Crystal; Space group; System; Functional; Remark; Result; measured
In2PbF4 (indium lead fluoride); I4/mmm, #139; -; rev-vdW-DF2; -; directionally averaged hole effective mass (harmonic mean) 1.897 m₀; -
Nb-Al-Co compound Nb12Al13Co; P2/m, #10; far pair; r²SCAN; doubtful: the cell, or its vacuum, may be too small for this result; pair binding energy (negative = bound) 0.214 eV; -
Ru4Cu3O12; Im-3; -; GGA-PBEsol; -; DOS within ~0.4 eV of E_F 0.709 states/eV per atom; -
Gd6MoO12 (gadolinium molybdenum oxide); R-3, #148; -; GGA-PBEsol; -; "C13 94.82 GPa; C33 247.6 GPa; C44 68.32 GPa; maximum local spin moment 6.831 μB; ν (Hill average) 0.308"; -
NiAs-type IrSn; P63/mmc; Zr substituting for Sn, 6.25% Zr; GGA-PBEsol; -; DOS within ~0.4 eV of E_F 0.469 states/eV per atom; -
Mn-Co-Al compound Mn2CoAl; P4mm, #99; (110) slab, 8.0 Å film; HSE; -; calculated E_gap 0.00 eV; -
Pt-Ag-Ga compound Pt3AgGa2; P4/mmm, #123; (110) slab, 4.0 Å film; r²SCAN; -; calculated E_gap 0.00 eV; -
LaHfSbO6; P312; -; r²SCAN; -; calculated E_gap 4.08 eV; -
MgAu6Ag; P-6m2; Cd substituting for Au (site 2 of 2), 1 in 18; MS2; doubtful; DOS within ~0.4 eV of E_F 0.323 states/eV per atom; -
Ti-Al-Pb compound Ti5AlPb2; I4/mcm, #140; (101) slab, 11.6 Å film; optPBE-vdW; doubtful: it includes the strain energy of another functional's geometry; surface energy per unit area 1.56 J/m2; -
K2LiScCl6; I4/m; -; MACE-MPA-0+D3(BJ) (machine-learned potential); -; "Hill shear modulus 12.94 GPa; Hill-averaged Young's modulus 33.66 GPa; C11 45.67 GPa; C12 14.68 GPa; C13 22.22 GPa; C33 44.15 GPa"; -
Ca3V2O8 (calcium vanadium oxide); C2/m, #12; Pb incorporated on the Ca sublattice (Pb(Ca)) (site 2 of 2), 1 in 12; GGA-PBEsol; -; "calculated largest E_g near the Fermi energy 3.386 eV; calculated occupied-unoccupied gap 3.386 eV"; undoped Ca3V2O8 (R3c): optical gap 3.5 eV (fundamental absorption boundary, optical absorption)
Rb2KTa3O9; P3m1; -; MACE-MPA-0 (machine-learned potential); -; bulk modulus K 103 GPa; -
CdZn4Se2Te3; Cm, #8; -; optB88-vdW; -; directionally averaged hole effective mass (harmonic mean) 0.170 m₀; -
V7Ge (vanadium germanide); I4/mmm, #139; neutral vanadium vacancy (Vac(V)) (site 1 of 3), 32-atom cell; r²SCAN; -; "average outward relaxation of the first-neighbor shell around the defect -0.092 angstrom; max. displacement of host atoms 0.099 angstrom"; -
LuO2 (lutetium oxide); C2/m, #12; P incorporated on the O sublattice (P(O)) (next to 1 O), 1 in 16; r2SCAN+rVV10; -; "net spin magnetisation per cell 1 μB; maximum local spin moment 0.149 μB"; -
Ca2AuCu3Ge4 (calcium gold copper germanide); P-4m2, #115; neutral Au-on-Ge antisite (Au(Ge)) (site 1 of 3), 30-atom cell, from the pure elements; HSE; doubtful: it includes the strain energy of another functional's geometry; energy of formation -0.09 eV; -
CuSO3; C2/m, #12; neutral Cu vacancy (V(Cu)), 30-atom cell; PBEsol+DMFT; -; "largest persistent d-electron local moment in the paramagnet 0.709 μB; maximum equal-time d-shell moment 0.927 μB"; -
Ti-Mo-Ni-Al compound TiMoNi2Al4; Pmm2, #25; Mn incorporated on the Mo sublattice (Mn(Mo)), 1 in 4; r²SCAN; -; "DOS within ~0.4 eV of E_F 0.592 states/eV per atom; spin polarization P close to the Fermi level 7.78 %; net spin magnetisation per cell 5.234 μB; maximum local spin moment 3.344 μB"; -
LaOH; F-43m, #216; -; HSE; -; "calculated largest E_g near the Fermi energy 4.817 eV; calculated occupied-unoccupied gap 4.817 eV"; -
NbMo2Se4Te2; -; W incorporated on the Mo sublattice (W(Mo)) (next to 6 Se) in a sheet, 1 in 6; GGA-PBEsol; doubtful: the cells may differ in a second way, such as a distortion that only some of them made, so their differences needn't come from the stated change; DOS within ~0.4 eV of E_F 0.458 states/eV per atom; -
In-Sn compound In4Sn; C2/m, #12; Mg incorporated on the Sn sublattice (Mg(Sn)), 1 in 6; GGA-PBEsol; -; DOS within ~0.4 eV of E_F 0.457 states/eV per atom; -
Ca2Hf3O8; C2/m; (110) surface, 10.9 Å film; r²SCAN; doubtful: two programs disagree under PBEsol; calculated E_gap 4.30 eV; -
Si8CGe7; Cm, #8; neutral O at an interstitial site (O(i)), 32-atom cell, from the pure elements; r²SCAN; -; energy of formation -0.11 eV; -
Ti8Nb2CrSb5 (titanium niobium chromium antimonide); C2, #5; Sn incorporated on the Sb sublattice (Sn(Sb)) (next to 2 Nb and 8 Ti), 1 in 10; r²SCAN; -; energy of substitution 0.58 eV; -
Mn-Fe-Co-Ni compound MnFeCo3Ni3; C2/m, #12; -; MACE-MPA-0 (machine-learned potential); -; formation energy -0.04 eV atom⁻¹; -
CdHg2Te3 (cadmium mercury telluride); Cc, #9; (010) slab, 20.7 Å film; N12; -; ionisation energy 4.67 eV; -
Ruddlesden-Popper SrSm2Al2O7; -; -; LDA+U; -; maximum local spin moment 5.079 μB; -
Sc6RuGe2 (scandium ruthenium germanide); P-62m, #189; (10-10) slab, 18.7 Å film; GGA-PBEsol; -; vacuum work function 3.10 eV; -
In2O3 (indium oxide); C2/m, #12; -; PBEsol+D3; doubtful: it includes the strain energy of another functional's geometry; formation energy -1.62 eV atom⁻¹; In2O3 (Ia-3): formation enthalpy -930.9 kJ/mol (298 K)
SrGaTaO5 (strontium gallium tantalum oxide); C2/c, #15; (010) slab, 9.2 Å film; HSE; -; conduction band minimum below the vacuum level 3.64 eV; -
Ag3TiF7; R3m; neutral F interstitial, 33-atom cell; r²SCAN; -; "net spin magnetisation per cell 1 μB; maximum local spin moment 0.227 μB"; -